According to transition-state theory on ωB97M-V//r2SCAN+rVV10, bis(dimethylamino)dimethylsilane adsorbed on amorphous SiO2 surface with an OH density of 4.1 nm⁻² (1.45 nm² cell) (remark: not checked against measurements; one patch of a glass that a learned potential made; the slab has a lower form) has a Arrhenius activation energy of molecular desorption (250 °C) of 1.13 eV, a log10 of the rate constant of molecular desorption in s⁻¹ (150 °C) of 6.7, a log10 of the rate constant of molecular desorption in s⁻¹ (250 °C) of 9.3, a log10 of the rate constant of molecular desorption in s⁻¹ (350 °C) of 11.0 and a log10 of the rate constant of molecular desorption in s⁻¹ (450 °C) of 12.3.